Calculated properties

Within LC-ωPBE-D3(BJ)/SMD//B3LYP-D4, the aqueous cleavage of the Si-N bond of Si(NH2)2F-NHSiH3 (a cluster model of silicon nitride) by HF2⁻ (4 further explicit waters, etchant at 1 mol/L, associative path) (remark: this method missed its lab check; probably overstates the barrier, as another protonated group would leave first; another path, with a much lower barrier, may be taken instead; ωB97M-V's Si-N barriers are far below those from measured etch rates) is found to have a free energy of activation ΔG_act (25 °C, max. rise from reactants or any prior minimum) of 51.0 kJ/mol and a log10 of the per-bond transition state theory rate in s⁻¹ at 25 °C in 1 M etchant of 3.9.